Simulation summary

Q: What does HSE06-D3(BJ)//r2SCAN+rVV10 give for the etch step (*O)SiF3 + HBr(g) → *OH + SiBrF3(g) (HBr breaking the last Si-O back bond; once the site has reacted with 1 HF) on α-quartz SiO2(0001) with 9.7 geminal silanols per nm² (1.44 nm² cell)?
A: The theoretical gap between the highest occupied and lowest unoccupied levels of the thin slab before reaction, including surface states is 7.45 eV, the HOMO level of the slab before the etch step (E_vac = 0) is -9.12 eV, the E_LUMO − E_vac of the slab before reaction is -1.66 eV, the theoretical gap between the highest occupied and lowest unoccupied levels of the thin slab at the TS, including surface states is 6.33 eV, the theoretical electronic gap of the thin product slab (surface states included, no gas-phase products present) is 7.41 eV and the highest occupied energy level of the slab relative to vacuum after the reaction step and removal of any gaseous product is -9.05 eV.

Q: What does HSE06-D3(BJ)//r2SCAN+rVV10 give for the etch step (*Si)2(*SiH)Si(NH2) + HBr(g) → (*Si)2SiBr(NH2) + *SiH2 (HBr breaking the Si-Si dimer bond) on silicon (100)-(2×1) surface whose dimers each carry one NH2 and one H, with NH2 always on the same side of the row (simulation cell of 1.18 nm²) (remark: its k-points omit Γ, so the gap may be too wide)?
A: The theoretical gap between the highest occupied and lowest unoccupied levels of the thin slab before reaction, including surface states is 1.96 eV, the HOMO level of the slab before the etch step (E_vac = 0) is -4.84 eV, the E_LUMO − E_vac of the slab before reaction is -2.87 eV, the theoretical gap between the highest occupied and lowest unoccupied levels of the thin slab at the TS, including surface states is 2.04 eV and the theoretical thin-slab band gap including surface states with the products adsorbed is 2.06 eV.